DFT results

harmonic transition-state theory on r2SCAN+rVV10//rev-vdW-DF2 run on the reaction CNH2* → CNH* + H* on Sc/Si-terminated ScSi(010) (axes c < a < b) (remark: the same calculation in rev-vdW-DF2 missed its lab check on barriers; the program warned about an electronic state) finished: log10 of the forward rate constant in s⁻¹ at 200 °C = 5.3, log10 of the forward rate constant in s⁻¹ at 300 °C = 6.8, log10 of the forward rate constant in s⁻¹ at 400 °C = 7.9
RPBE on rescaled r2SCAN geometries run on titanium aluminide (TiAl) (space group P4/mmm), B trapped at a vacancy of Ti, B adjacent to 4 Ti and 8 Al (remark: not checked against measurements; run without spin, though r2SCAN would give the crystal moments) finished: vacancy trapping energy of interstitial boron neglecting zero-point energy (positive when trapping is favorable) = 0.13 eV
HSE06 ΔSCF on r2SCAN geometries run on amorphous-phase InGaZnO4, O atom (neighbours Ga at 1.94 Å (which has 5 O), In at 2.28 Å (6 O), In at 2.33 Å (5 O), Zn at 2.34 Å (5 O), In at 2.43 Å (6 O)), defect-free, melt-quenched sample 6 (remark: not checked against measurements; a learned potential made the glass) finished: O 1s binding energy relative to the average for oxygen in the defect-free film = -0.15 eV
rev-vdW-DF2 run on COH_ads on iridium (111) (remark: this method missed its lab check) finished: energy of formation from CH4(g), H2O(g) and H2(g) = 0.77 eV
harmonic transition-state theory on RPBE//rev-vdW-DF2 run on the reaction CH3C* → CH3* + C* on Si-terminated MnP-type RhSi(011) (axes b < a < c) finished: log10 of the forward rate constant in s⁻¹ at 200 °C = -4.2, log10 of the forward rate constant in s⁻¹ at 300 °C = -1.1, log10 of the forward rate constant in s⁻¹ at 400 °C = 1.1, log10 of the site-normalized backward rate constant in s⁻¹ at unit coverages, 300 °C = -2.1
RPBE on rescaled rev-vdW-DF2 geometries run on Rh(110) slab with a single P-for-Rh substitution at 4.0 Å depth (remark: the same calculation in rev-vdW-DF2 missed its lab check on pure metals) finished: ΔE for host + PH3(g) → host with P in place of one Rh + 3/2 H2(g) + Rh(s) = -0.14 eV, segregation energy relative to the equivalent site 5.2 Å below the surface (negative if this site is favored) = -0.02 eV
LDA on r2SCAN geometries run on gallium antimonide (GaSb) (space group F-43m), intrinsic stacking fault on (111) finished: fault energy per unit area = 48.0 mJ/m²
r2SCAN with a full core hole run on amorphous multicomponent oxide with In, Ga and Zn cations in a mole ratio of 2:1:2, O atom (neighbours Zn at 1.98 Å (which has 4 O), In at 2.05 Å (4 O), Zn at 2.10 Å (4 O), In at 2.12 Å (6 O)), quenched, defect-free, sample ID 2, 1 eV broadening applied, energy calibrant: measured ZnO peak (remark: not checked against measurements; a learned potential made the glass) finished: absolute height of the 1st of 2 peaks in the oxygen K-edge absorption spectrum = 1.09 Mb, maximum cross-section σ_max of O K-edge absorption peak 2 of 2 = 0.79 Mb
HSE06 ΔSCF on r2SCAN+rVV10 geometries run on hydroxylated monoclinic HfO2(-111) surface (2.3 terminal OH/nm², 2.3 bridging OH/nm²), surface Hf atom (bonded to 6 O, and to N of the adsorbate; 1.8 Å below the adsorbate-free surface's top heavy atom; one of 2 alike) beside the adsorbed product of the step O-Hf(C5H5)(NMe2)2* + O3 → O-Hf(C5H5)(NMe2)(NMeCH2-OOOH)* (earlier: HfCp(NMe2)3 binds at O-H and loses NMe2 as HNMe2), surface coverage 0.76 nm⁻² (remark: its lab check passed, but had no case like this; its calibration, in a metal, may not carry over; the product may have lower forms; less sure for a transition metal in a compound) finished: EB(Hf 4f7/2) (adsorbate-free surface E_vac = 0, calibrated to one experimental line) = 21.33 eV
DFT-PBEsol run on α-cristobalite SiO2(101) with a surface NH2 density of 4.9 nm⁻², band of the Si-N stretch of NH2 bonded to Si (mixed with the motion of the slab's own bonds; 3 modes per cell) at the reacting site before the step N-H* + Hf(NEtMe)4 → N-Hf(NEtMe)3* + HNEtMe, 1.6 nm² surface cell (remark: such values missed their lab check in r2SCAN+rVV10; one of several forms of this termination) finished: intensity-weighted centroid of the harmonic frequencies = 868 cm-1
r2SCAN-D4//ωB97X-D3(BJ) run on gas-phase dissociative electron attachment e⁻ + SiF3(dmp) → SiF3 + dmp⁻, dmp: 3-dimethylaminopropyl (remark: not checked against measurements) finished: Eth (thermochemical, 0 K) = 4.20 eV
r2SCAN ΔSCF on r2SCAN+rVV10 geometries run on pristine ruthenium (0001) substrate, Cl atom (in Cl3W; bonded to W, and to 2 Ru of the surface) of the adsorbed product of the step WCl4* → WCl3* + Cl* (earlier: WCl5 dissociates at its bond to Cl), surface coverage 0.99 nm⁻² (remark: not checked against measurements; the product may have lower forms) finished: Cl 2p3/2 core-electron binding energy shift (ΔCEBE) relative to Cl bound to H in an isolated HCl molecule once the adsorbate-free substrate's work function is added = -3.34 eV, Cl 2p3/2 initial-state shift vs. H-bound Cl in HCl(g), adsorbate-free surface work function added = 1.20 eV, screening term in ΔEB(Cl 2p3/2) relative to H-bound Cl in HCl(g), with the adsorbate-free work function φ added to the Fermi-referenced EB = -4.54 eV
CCSD(T)//ωB97X-D3(BJ) run on the gas-phase dissociation GeH2(NH2) → GeH(NH2) + H (remark: not checked against measurements) finished: 0 K bond dissociation energy = 1.68 eV
DFT-HSE06 run on B4 zinc oxide, complex formed by a N atom occupying an O lattice site and a missing O atom (N_O–v_O), most stable configuration on the diffusion path (remark: a rival form or path lies close; not checked against measurements) finished: minimum eigenvalue of the elastic dipole tensor P(q = +1), electron chemical potential at the VBM (positive for a defect that expands the host) = 9.5 eV, middle of the three eigenvalues of the elastic dipole P, charge state q = +1, Fermi level pinned at the VBM, P > 0 for expansion = 12.0 eV, largest principal value of the elastic dipole tensor in charge state +1 with the Fermi level at the VBM (positive for lattice expansion) = 12.9 eV
ωB97M-V/C-PCM//B3LYP-D4 run on the aqueous cleavage of the Si-O bond of SiF2-O in the ring SiF2O(SiH2O) (a cluster model of strained SiO2) by HF, 3 further explicit waters, etchant at 1 mol/L, a second alternative to the lowest path found, associative path (remark: this method missed its lab check; rough, as a constrained structure stands in for a saddle) finished: free energy of activation ΔG_act (25 °C, max. rise from reactants or any prior minimum) = 39.4 kJ/mol
PBE0-D4//rev-vdW-DF2 run on solid Zr(C7H14NO)4 (C7H14NO has SMILES CC(C)N=C([O-])C(C)C), molecular crystal, space group P-1, 4 formula units per primitive cell (remark: the same calculation in rev-vdW-DF2 missed its lab check on differences between like compounds) finished: energy of sublimation in the static-lattice approximation = 125.5 kJ/mol, subl. enthalpy (298 K, ΔE_static − 2RT approximation) = 120.5 kJ/mol, D4 term of the sublimation energy excluding zero-point and thermal effects = 155.8 kJ/mol
DFT-r2SCAN run on β-Ga2O3 (C2/m) with Ta on 4.17% of the Ga sites (1.6×10²¹ cm⁻³), periodic array of neutral dopants, site beside 6 O, at the undoped r2SCAN lattice, no spin-orbit coupling (remark: the same calculation in HSE06 missed its lab check) finished: EF relative to the VB edge = 4.391 eV, increase in the optical gap ΔEg,opt = 1.438 eV, electron Drude effective mass = 0.503 m_0, ħω_p = 2.09 eV
PBEsol ΔSCF on r2SCAN+rVV10 geometries run on pristine aluminum (111) substrate, surface Al atom (bonded to 7 Al, and to Cl of the adsorbate; 0.3 Å above the adsorbate-free surface's top heavy atom) beside the adsorbed product of the step MoO2Cl2 → MoOCl2* + O*, surface coverage 0.91 nm⁻² (remark: its lab check passed, but had no case like this; the product may have lower forms) finished: EB(Al 2p3/2) (EF = 0, calibrated to one experimental line) = 73.11 eV, aluminum 2p3/2 core-electron binding energy shift (ΔCEBE) from the same level in the substrate = 0.47 eV
r2SCAN+rVV10 run on polar Pca2₁ HfO2 containing Be on 9.38% of cation sites together with compensating O-site vacancies on 4.69% of O sites, no applied stress, one SQS realization with cell contents Hf29Be3O61 (remark: not checked against measurements; the polar phase is strongly distorted; a more distorted form of the stress-free polar phase is lower) finished: a = 5.198 Å, b-axis lattice constant = 5.035 Å, c-axis lattice constant = 5.019 Å
scalar-relativistic PBE0 run on an isolated pair of neutral Se and Ru atoms, lowest electronic state found, relative to the separate atoms (remark: not checked against measurements) finished: interatomic potential at 1.3 Å = 39.78 eV, interatomic potential at 1.4 Å = 23.51 eV, interatomic potential at 1.5 Å = 13.23 eV, interatomic potential at 1.6 Å = 6.762 eV, interatomic potential at 1.8 Å = -0.165 eV, interatomic potential at 2 Å = -2.869 eV
HSE06 on r2SCAN geometries run on amorphous GaZnO_x (Ga/Zn = 1/1), O atom (bonded to 1 Ga and 2 Zn; 2.81 Å from the defect) at an O vacancy holding one H (charge +1; as H on metal; the missing O was bonded to 3 Ga; nearest metals Ga at 1.7 Å, Ga at 2.0 Å, Ga at 2.7 Å, Zn at 3.2 Å and Zn at 3.2 Å) (remark: such values missed their lab check; a learned potential made the glass; the sign means little, as η is near 1) finished: nuclear quadrupole coupling constant C_Q of ¹⁷O = 4.81 MHz
ωB97M-V//ωB97X-D3(BJ) run on F⁻ production by DEA to gas-phase SnF3Cl with SnF2Cl as the neutral fragment (remark: not checked against measurements) finished: Eth (thermochemical, 0 K) = 1.22 eV
transition-state theory on RPBE with PBEsol's prefactor run on single Co adatom on the Co/Mo(110) surface alloy with 25% Co in the top layer (remark: not checked against measurements; the added element's arrangement is assumed) finished: site-to-site jump frequency per path along the easiest direction at 25 °C = 80 s⁻¹, site-to-site jump frequency per path along the easiest direction at 100 °C = 11000 s⁻¹, site-to-site jump frequency per path along the easiest direction at 250 °C = 3e+06 s⁻¹, site-to-site jump frequency per path along the easiest direction at 400 °C = 6.6e+07 s⁻¹
r2SCAN-D4//ωB97X-D3(BJ) run on the gas-phase reaction HfI4 + Si(OH)2(OSiH3)2 → Hf(OSi(OH)(OSiH3)2)I3 + HI, second reactant: a molecular model of a geminal silanol; surface modeled: silica (remark: not checked against measurements; another of the model's groups binds in the highest saddle, which may lie too low) finished: enthalpy of the singlet transition state relative to the separated reactants at 298 K = -16.3 kJ/mol